- Sb2 Se2 Te1 (R-3m), freestanding sheet, 1 layer: HSEsol electron affinity 4.6 eV
- hexagonal-diamond Ge, (0001) surface, 16.7 Å film, hydrogen-capped: HSE electron affinity 4.1 eV
- As1 In1, (110) slab, about 9 Å thick, with N for the outermost As: GGA-PBEsol electron affinity 4.7 eV
- Pb3C2Ge (P3m1), (11-20) surface, 8.0 Å film: r²SCAN electron affinity 4.2 eV
- tetragonal GeO2, (100) surface, 8.9 Å film: DFT-LDA electron affinity 6.5 eV
- As1 Be1 Na1 (P6_3/mmc), (11-20) surface, 5.7 Å film: GGA-PBEsol electron affinity 3.3 eV
- Cs1 I3 (Pnma), (001) surface, 15.7 Å film: GGA-PBE electron affinity 4.1 eV
- Cd3Zn2S3Se2 (R3m), (11-20) surface, 4.0 Å film: r2SCAN+D3(BJ) electron affinity 3.6 eV
- Ga1 Sb1, (10-10) slab, about 8 Å thick, with P for the outermost Sb: GGA-PBE electron affinity 4.6 eV
- F1 N1 Zr1 (P2_1/c), (001) surface, 10.6 Å film: HSE06@PBE electron affinity 1.2 eV
- In1 Te1 (R3m), freestanding sheet, 1 layer: vdW-DF-cx electron affinity 4.0 eV
- zinc blende SiGe, (110) surface, 7.9 Å film, hydrogen-capped: PBE0@PBE electron affinity 2.8 eV
- C2 Hf1 Si1 (P6_3mc), (11-20) surface, 8.4 Å film: GGA-PBEsol electron affinity 3.1 eV
- Cd3 Mg1 S2 Se2 (Cm), (010) surface, 8.4 Å film: GGA-PBE electron affinity 4.1 eV
- SrNi2As2 (I4/mmm), (101) surface, 3.8 Å film: GGA-PBEsol electron affinity 4.6 eV
- Mg2HgZnSe4 (Cm), (010) surface, 8.4 Å film: GGA-PBEsol electron affinity 4.2 eV
- InSbTe3 (R3m), sheet, 1 layer: DFT-LDA (remark: doubtful) electron affinity 4.8 eV
- Pb4 Se3 Sn1 Te2 (R3m), (11-20) surface, 8.9 Å film: PBE+rVV10L electron affinity 3.8 eV
- Ge1 S3 Se3 Sn2 (Cm), freestanding sheet, 1 layer: DFT-LDA (remark: doubtful) electron affinity 5.6 eV
- KI (Fm-3m), (001) surface, 10.8 Å film: GGA-PBE electron affinity 1.8 eV; vs measured: KI (Fm-3m): electron affinity 1.1 eV
- zinc blende TiC, (110) surface, 8.3 Å film: HSE (remark: doubtful: the step to a band edge, which was taken from another method's bands, may not hold here) electron affinity 3.1 eV
- Ge4 Si1 (C2/m), (001) surface, 5.5 Å film, hydrogen-capped: HSE06@PBE electron affinity 2.8 eV
- germanane (GeH) (P-3m1), freestanding sheet, 1 layer: PBE0@PBE electron affinity 2.8 eV
- Al1 As3 Ga1 In1 (P3m1), (11-20) surface, 4.1 Å film: PBE+D3(BJ) electron affinity 3.6 eV